Calculated properties

compound; symmetry; functional; result
LaMnFeC2; I-4m2, No. 119; HSE; calculated band gap 0.00 eV
Ba3SrPo4; Cmmm, No. 65; r2SCAN shifted to the HSE06 gap + spin-orbit coupling; "refractive index for 589 nm light polarised parallel to the a-axis 3.12; RI at 589 nm (along b) 3.10; RI at 589 nm (along c) 3.11"
Ba2Au4AlSi3; P-4m2, No. 115; r²SCAN; resistivity × MFP, worst axis 21.6 ×10⁻¹⁶ Ω m²
Ca2Mg3Ir; P63/mmc, No. 194; r²SCAN; K0 50 GPa